H in-diffusion saddle point at the (111)-oriented Mo surface, hydrogen coverage 1.9 nm⁻², connecting the most favorable sites on the surface and at most 2.15 Å beneath it
functional: rev-vdW-DF2
remark: run without spin, though it may be magnetic
largest atomic displacement in the host lattice: 0.21 angstrom
strain energy in the host matrix: 0.37 eV

Y-doped antipolar orthorhombic Pbca HfO2 with 6.25% Y on the cation sites and 1.56% charge-compensating O vacancies on the O sites, epitaxially strained to the (001) plane of the polar phase at +1% biaxial strain, in its own lowest-energy orientation, single Hf30Y2O63 SQS
functional: LDA
remark: not checked against measurements
relative energy with respect to the ferroelectric Pca2_1 film: -14.2 meV per formula unit

3C-SiC, V_Si-B_Si associate, lowest-energy structure taken separately for each charge
functional: HSE06
remark: the spin is unsure; the pair may not be bound; not checked against measurements
P_min (q = -2, EF at VBM), lowest principal value of the elastic dipole tensor Pij (P > 0 for expansion): -7.4 eV
P2 (principal elastic dipole components ordered P1 ≤ P2 ≤ P3, positive = expansive), q = -2, EF = E_VBM: -5.6 eV
P_max(q = -2, EF = E_VBM), largest eigenvalue of the elastic dipole tensor (positive = expansion): -1.5 eV

gas-phase ion-pair formation e⁻ + W(CO)5(PMe3) → W(CO)5⁻ + PMe3⁺ + e⁻
functional: r2SCAN-D4//ωB97X-D3(BJ)
remark: not checked against measurements
thermodynamic threshold energy at 0 K: 7.42 eV

cubic Au (space group Fm-3m), solute Sc atoms
functional: PBEsol on r2SCAN geometries
remark: the same calculation in r2SCAN missed its lab check on differences between solutes
activation energy for vacancy-mediated diffusion at equilibrium, referenced to the most stable site: 1.61 eV

rhombohedral InGaZnO4 (R3m) with Pb substituting for 25% of the In (3.1×10²¹ dopants per cm³), Ga and Zn ordered into separate layers, periodic impurities in the neutral charge state, lattice vectors from r2SCAN before doping, SOC off
functional: HSE06 on r2SCAN geometries
remark: not checked against measurements; its carriers are neither clearly free nor bound
VBM energy of the doped crystal relative to the pristine VBM, after alignment at the host cores: -0.014 eV
spectral weight PKm(k) of the valence band edge state: 98 %
Pb character at the top of the valence band: 0.2 %

bare w-ZnO(10-10), ordered monolayer of the amine C4H11N (R-NH2 → RNH2*, R = butyl)
functional: BEEF-vdW on rev-vdW-DF2 geometries
remark: this kind of calculation missed its lab check
surface coverage that minimizes the energy per molecule (out of 2.98, 3.98 and 4.47): 2.98 molecules/nm²

amorphous Ga-Zn oxide (Ga:Zn = 5:1), O atom (bonded to 3 Ga; 3.00 Å from the defect) at an O vacancy (charge 0; the missing O was bonded to 3 Ga; nearest metals Ga at 1.5 Å, Ga at 1.6 Å, Ga at 2.1 Å, Ga at 3.6 Å and Ga at 3.7 Å)
functional: LAK on r2SCAN geometries
remark: such values missed their lab check; a learned potential made the glass
¹⁷O C_Q: 5.82 MHz

the reaction WH2Cp2(g) + 1/4 CH3CH(CH3)OH(g) → W(s) + 7/2 CH3CCH(g) + 1/4 CO(g)
functional: rev-vdW-DF2
remark: this method missed its lab check, putting depositions too far uphill
electronic reaction energy ΔEr: 4.90 eV
thermodynamic driving force as ΔG of reaction at 200 °C, each gas at 1 bar: 2.37 eV
thermodynamic driving force as ΔG of reaction at 300 °C, each gas at 1 bar: 1.87 eV
thermodynamic driving force as ΔG of reaction at 400 °C, each gas at 1 bar: 1.37 eV

am-HfO2 with a surface OH concentration of 6.7 per nm², C atom (in C9H21O3Ti; bonded to 3 H and C; one of 6 alike) of the adsorbed product of the step O-H* + Ti(OiPr)4 → O-Ti(OiPr)3* + iPrOH, adsorption density 0.84 nm⁻²
functional: PBEsol ΔSCF on r2SCAN+rVV10 geometries
remark: its lab check passed, but had no case like this; one small patch, and a learned potential made the glass; the product may have lower forms
binding energy Eb of the carbon 1s level with respect to the vacuum level of the surface without adsorbates (calibrated to one measured line): 289.42 eV

aqueous species In(C2HO4)(H2O)5²⁺, octahedral, singlet, ligand bound by 1 carboxyl O, protonated at carboxyl O; ligand, in any protonation state: oxalate
functional: ωB97M-V/SMD//B3LYP-D4 with no outer waters
HOMO energy: -10.851 eV
E(LUMO) (may correspond to a diffuse state): -0.103 eV
continuum solvation energy: -1121.2 kJ/mol
dipole moment (origin at the center of mass): 29.12 D

cubic ordered ZnSe0.25S0.75 (space group P-43m), Cr_i, atomically ordered alloy
functional: DD-RSH-CAM
remark: a lower state may be missing; less sure for a partly filled d or f shell; this method missed its lab check
(+2/+1) level relative to the valence band maximum: 1.80 eV
(+2/+1) level's depth below the conduction band minimum: 1.91 eV

ordered Hf0.5Zr0.5O2 (space group Pc), Rh_Hf, polar orthorhombic phase, Hf and Zr in alternate (001) planes, charge 0, spin 1/2, about C1 symmetry, nucleus: Zr with 7 O at 2.06 to 2.29 Å, 3.62 Å from the atom with the most spin
functional: r2SCAN on HSE06 geometries
net unpaired spin inside the atomic Voronoi polyhedron: 0.007 electrons

cubic AuAl2 (space group Fm-3m), anti-site disordering, LRO parameter 0.00, ordered = 1, random = 0
functional: PBEsol
remark: the lattice partly rebuilt itself on relaxing; a cell changed shape, which a film might not allow; not fully relaxed
typical Au–Au NN distance: 2.87 angstrom
typical nearest-neighbor distance from Au to Al: 2.54 angstrom
typical Al–Al NN distance: 2.70 angstrom

rock-salt MgO, Na_Mg-Na_Mg associate, charge 0, spin 1, about D2h symmetry, nucleus: Mg with 6 O at 2.03 to 2.12 Å, 2.05 Å from the atom with the most spin, mean of 4 alike
functional: HSE06
remark: HSE06, which gave the structure, may spread the hole too far; the isotropic part lacks core polarization
²⁵Mg isotropic hyperfine coupling constant: 2.60 MHz
²⁵Mg axial hyperfine parameter b (A∥ = a + 2b): -0.26 MHz

AlN (10-10) face with all top aluminum sites singly occupied by NH2 and all top nitrogen sites singly occupied by hydrogen, Al atom (bonded to 2 C and Cl, and to N of the surface) of intact adsorbed AlMe2Cl, adsorption density 1.08 nm⁻²
functional: r2SCAN ΔSCF on r2SCAN+rVV10 geometries
remark: not checked against measurements
Al 2p3/2 core-electron binding energy shift (ΔCEBE) relative to Al attached to 2 C and Cl in an isolated (CH3)2AlCl molecule: -3.10 eV
initial-state component of the Al 2p3/2 core-level binding energy shift, referenced to Al bonded to 2 C and Cl in isolated gas-phase AlMe2Cl: -1.80 eV
final-state (screening) contribution to the Al 2p3/2 core-level shift relative to Al bonded to 2 C and Cl in gaseous AlMe2Cl: -1.30 eV